Relaxed structures from a DFT study of one Sc atom on free-standing graphene with a six-atom hole (one ring) whose 6 rim atoms each carry one F

They can include metastable forms and reference structures, such as a clean host or a free molecule. Learned potentials proposed many of the starting structures, and made any amorphous part.

A slab (C66F6Sc), relaxed in r2SCAN+rVV10:
73
Lattice="14.7285 0 0 -7.3642 12.7552 0 0 0 14" pbc="T T F"
F 12.865 1.062 5.47
F 1.523 0.866 6.055
F 7.367 11.005 6.083
C 12.26 1.421 6.666
C 2.557 1.467 6.658
C 7.369 9.808 6.685
C 0.003 7.09 6.818
C -1.224 7.793 6.828
C 1.228 7.794 6.811
C -1.221 9.208 6.828
C 1.225 9.207 6.827
C 0.002 9.918 6.833
C 3.695 0.715 6.927
C 2.48 2.838 6.888
C 1.243 3.554 6.926
C -1.225 4.977 6.915
C 1.234 4.971 6.854
C -2.46 5.674 6.948
C 0.003 5.673 6.852
C 2.463 5.671 6.889
C -2.456 7.084 6.886
C 2.459 7.083 6.852
C -3.683 7.792 6.924
C 3.683 7.786 6.902
C -3.673 9.207 6.878
C 3.676 9.2 6.877
C 6.144 9.188 6.918
C 8.591 9.198 6.944
C -2.449 9.917 6.853
C 2.452 9.915 6.871
C -2.445 11.332 6.874
C 0.001 11.339 6.891
C 2.441 11.327 6.934
C -1.225 12.048 6.922
C 3.694 3.549 7.041
C -1.23 3.561 7.032
C 3.685 4.964 7.027
C 4.907 7.081 7.04
C -4.899 9.916 6.971
C 4.906 9.901 6.958
C -3.672 12.04 6.963
C 1.22 12.048 6.959
C 6.14 0.706 7.054
C 8.588 0.712 7.081
C 11.048 0.721 7.086
C 4.915 1.424 7.064
C 7.358 1.419 7.112
C 9.804 1.425 7.118
C 4.915 2.838 7.094
C 9.806 2.841 7.132
C 12.263 2.826 7.067
C 0.012 2.968 7.129
C 6.139 3.547 7.15
C 11.032 3.552 7.109
C 11.041 4.961 7.073
C 4.908 5.669 7.092
C 9.814 5.673 7.113
C 7.364 7.079 7.109
C 9.822 7.084 7.059
C 6.137 7.781 7.062
C 8.588 7.787 7.078
C 3.664 12.038 7.057
C 7.359 2.837 7.16
C 8.583 3.548 7.161
C 6.136 4.96 7.152
C 8.587 4.963 7.162
C 7.361 5.665 7.156
C -4.821 11.289 7.178
C 4.797 11.26 7.162
F 0.006 1.655 7.68
F -5.88 11.904 7.74
F 5.927 11.924 7.718
Sc 12.869 1.09 8.53

A slab (C66F6Sc), relaxed in r2SCAN+rVV10:
73
Lattice="14.7285 0 0 -7.3642 12.7552 0 0 0 14" pbc="T T F"
F 7.364 11.73 5.354
F 1.547 0.83 6.797
F 13.181 0.837 6.795
Sc 7.363 12.034 7.151
C 2.583 1.471 7.485
C 12.142 1.475 7.473
C -1.229 4.964 7.614
C 1.228 4.963 7.619
C -0.001 5.668 7.597
C 0 7.085 7.589
C -1.228 7.79 7.605
C 1.226 7.79 7.606
C -1.224 9.204 7.617
C 1.223 9.204 7.614
C 0 9.915 7.606
C 3.711 0.709 7.735
C 11.014 0.71 7.717
C 2.47 2.835 7.684
C 12.256 2.835 7.678
C -1.229 3.545 7.687
C 1.228 3.546 7.693
C -2.46 5.668 7.681
C 2.458 5.667 7.684
C -2.459 7.081 7.664
C 2.458 7.081 7.665
C -3.676 9.203 7.75
C 3.675 9.203 7.747
C -2.45 9.913 7.678
C 2.448 9.913 7.672
C -2.434 11.326 7.694
C 0 11.334 7.654
C 2.433 11.326 7.68
C -1.218 12.046 7.707
C 1.216 12.047 7.698
C 6.145 0.703 7.84
C 8.581 0.704 7.832
C 9.798 1.423 7.849
C 3.691 3.546 7.84
C 11.032 3.547 7.836
C 3.682 4.961 7.828
C 11.043 4.96 7.824
C -3.685 7.789 7.755
C 3.682 7.787 7.754
C 7.362 9.928 7.847
C -3.649 12.041 7.803
C 3.648 12.041 7.781
C 4.927 1.423 7.861
C 7.362 1.417 7.889
C 4.916 2.837 7.89
C 7.362 2.835 7.945
C 9.809 2.837 7.884
C -0.002 2.926 7.87
C 6.14 3.547 7.945
C 8.584 3.547 7.942
C 4.906 5.67 7.909
C 9.818 5.67 7.905
C 4.907 7.083 7.892
C 9.818 7.083 7.89
C 6.16 9.211 7.944
C 8.564 9.213 7.947
C -4.902 9.907 7.925
C 4.898 9.905 7.917
C 6.137 4.96 7.963
C 8.588 4.961 7.961
C 7.362 5.667 7.981
C 7.362 7.085 7.985
C 6.136 7.793 7.97
C 8.588 7.792 7.97
C 4.777 11.281 8.034
C -4.776 11.277 8.054
F -0.002 1.66 8.404
F -5.841 11.991 8.646
F 5.836 11.994 8.641

A slab (C66F6Sc), relaxed in r2SCAN+rVV10:
73
Lattice="14.7285 0 0 -7.3642 12.7552 0 0 0 14" pbc="T T F"
F 13.816 0.287 5.207
F 1.575 0.829 5.999
F 7.286 11.023 6.343
C 2.579 1.5 6.61
C -0.044 2.859 6.813
C 2.444 2.875 6.786
C 1.171 3.566 6.786
C 3.702 0.745 6.907
C 1.203 4.983 6.885
C -0.022 5.698 6.911
C -0.016 7.112 6.924
C -1.244 7.82 6.924
C -3.688 9.23 6.935
C -1.235 9.235 6.916
C 7.327 9.821 6.936
C -2.461 9.941 6.903
C -2.447 11.356 6.895
Sc 14.323 0.673 7.021
C -1.243 3.582 6.981
C 3.665 3.566 7.012
C -1.251 4.996 6.964
C -2.478 5.702 7.024
C 2.43 5.688 6.98
C -2.475 7.113 6.969
C 2.434 7.106 7.008
C -3.701 7.815 6.998
C 1.209 7.82 6.958
C 1.209 9.234 6.994
C -4.912 9.935 7.032
C -0.011 9.945 6.953
C -0.003 11.365 6.997
C -3.669 12.064 6.954
C -1.226 12.074 6.968
C 6.137 0.734 7.087
C 4.915 1.45 7.062
C 4.896 2.862 7.092
C 3.658 4.982 7.07
C 11.025 4.994 7.13
C 9.804 7.111 7.139
C 3.656 7.805 7.098
C 3.647 9.222 7.125
C 8.572 9.219 7.085
C 2.432 9.943 7.095
C 1.217 12.076 7.114
C 8.582 0.737 7.203
C 7.355 1.442 7.178
C 7.348 2.861 7.224
C 12.241 2.862 7.156
C 6.121 3.568 7.19
C 8.572 3.569 7.247
C 11.022 3.579 7.193
C 6.117 4.982 7.223
C 8.572 4.985 7.236
C 4.883 5.685 7.184
C 7.343 5.685 7.245
C 9.799 5.698 7.181
C 4.88 7.097 7.208
C 7.345 7.1 7.244
C 8.572 7.808 7.197
C 6.109 9.209 7.202
C -4.812 11.313 7.194
C 2.439 11.361 7.171
C 9.806 1.448 7.289
C 12.268 1.462 7.295
C 9.8 2.867 7.257
C 6.113 7.797 7.263
C 4.864 9.922 7.271
C 11.053 0.768 7.369
C 3.651 12.072 7.385
C 4.773 11.274 7.557
F -5.842 11.941 7.772
F 5.877 11.825 8.133
F 0.286 1.02 8.793

A slab (C66F6Sc, net moment 1 μB), relaxed in r2SCAN+rVV10:
73
Lattice="14.7285 0 0 -7.3642 12.7552 0 0 0 14" pbc="T T F"
F 13.747 0.943 5.305
F 7.432 10.996 5.596
F 1.462 0.887 5.943
C 7.358 9.748 6.201
C 6.105 9.185 6.38
C 4.87 9.945 6.41
C 2.528 1.479 6.525
C -1.248 7.786 6.548
C 1.201 7.791 6.529
C 3.659 7.792 6.548
C -3.69 9.189 6.514
C -1.244 9.2 6.526
C 1.201 9.204 6.515
C 3.656 9.211 6.473
C 8.576 9.164 6.494
C -2.472 9.908 6.53
C -0.023 9.911 6.532
C 2.429 9.915 6.511
C 4.887 11.343 6.525
C -2.477 7.072 6.601
C -0.023 7.086 6.568
C 2.435 7.085 6.567
C 4.882 7.081 6.647
C -3.702 7.771 6.58
C 6.114 7.781 6.599
C -4.917 9.888 6.57
C -2.473 11.323 6.57
C -0.026 11.333 6.594
C 2.426 11.327 6.589
C -1.249 12.041 6.633
C 3.662 12.012 6.643
C 3.668 0.71 6.707
C 1.205 4.975 6.674
C -2.483 5.664 6.721
C -0.024 5.67 6.658
C 2.438 5.674 6.651
C 7.338 7.071 6.688
C 9.803 7.066 6.7
C 8.569 7.762 6.659
C -3.699 12.029 6.674
C 1.197 12.039 6.657
C 6.115 0.698 6.775
C 8.556 0.696 6.777
C 11.005 0.69 6.829
C 4.891 1.416 6.819
C 7.335 1.406 6.821
C 2.448 2.845 6.756
C 4.89 2.832 6.845
C 3.671 3.548 6.833
C 1.209 3.568 6.814
C -1.25 4.965 6.754
C 3.661 4.968 6.772
C 6.114 4.955 6.821
C 8.564 4.951 6.85
C 11.022 4.957 6.834
C 4.885 5.671 6.762
C 7.339 5.656 6.797
C 9.797 5.659 6.805
C -4.838 11.25 6.819
Sc 6.693 12.586 6.841
C 9.779 1.411 6.856
C 7.339 2.829 6.87
C 9.791 2.826 6.912
C 6.118 3.541 6.857
C 8.562 3.538 6.887
C 11.012 3.542 6.938
C 12.131 1.461 6.983
C 12.242 2.83 7.009
C -1.25 3.567 6.97
C -0.006 2.978 7.105
F -5.926 11.818 7.424
F 0.039 1.754 7.699
F 6.541 12.319 8.695

A slab (C66F6Sc, net moment 1 μB), relaxed in r2SCAN+rVV10:
73
Lattice="14.7285 0 0 -7.3642 12.7552 0 0 0 14" pbc="T T F"
F 13.423 0.39 5.296
F 1.534 0.821 5.585
F 7.318 11.053 5.925
C 2.584 1.509 6.175
C 2.448 2.875 6.353
C 1.174 3.565 6.39
C 1.203 4.984 6.436
C 3.702 0.746 6.456
C -0.026 2.853 6.52
C -0.02 5.695 6.47
C 2.433 5.691 6.503
C -2.476 7.112 6.545
C -0.019 7.114 6.464
C 2.434 7.105 6.516
C -1.243 7.82 6.479
C 1.205 7.82 6.475
C -3.691 9.236 6.526
C -1.237 9.233 6.469
C 1.204 9.233 6.51
C 7.336 9.829 6.497
C -2.465 9.943 6.478
C -0.015 9.944 6.488
C -2.452 11.357 6.464
C -0.011 11.365 6.54
C -3.67 12.069 6.532
C -1.229 12.076 6.522
C 6.134 0.733 6.643
C 4.915 1.453 6.61
C 4.898 2.865 6.638
C -1.22 3.579 6.622
C 3.671 3.57 6.558
C -1.245 4.991 6.553
C 3.66 4.988 6.601
C -2.476 5.7 6.613
C -3.701 7.817 6.586
C 3.657 7.807 6.601
C 3.646 9.225 6.625
C -4.914 9.945 6.641
C 2.429 9.942 6.603
C 7.35 1.442 6.746
C 6.124 3.572 6.742
C 11.027 4.997 6.734
C 4.884 5.69 6.712
C 4.881 7.101 6.724
C 9.805 7.111 6.729
C 6.111 9.214 6.721
C 8.572 9.224 6.675
C 2.427 11.356 6.7
C 1.206 12.074 6.662
Sc -0.202 0.669 6.847
C 8.57 0.732 6.777
C 7.346 2.864 6.793
C 12.256 2.88 6.801
C 8.569 3.572 6.833
C 11.02 3.581 6.816
C 6.118 4.983 6.769
C 8.571 4.985 6.819
C 7.344 5.687 6.807
C 9.801 5.7 6.774
C 7.345 7.105 6.8
C 6.115 7.802 6.79
C 8.572 7.812 6.778
C 4.866 9.924 6.774
C -4.808 11.32 6.791
C 9.79 1.447 6.889
C 9.8 2.863 6.864
C 3.637 12.055 6.926
C 11.021 0.739 6.968
C 12.153 1.518 6.957
C 4.767 11.271 7.069
F -5.839 11.975 7.408
F 5.845 11.841 7.675
F -0.05 0.916 8.704
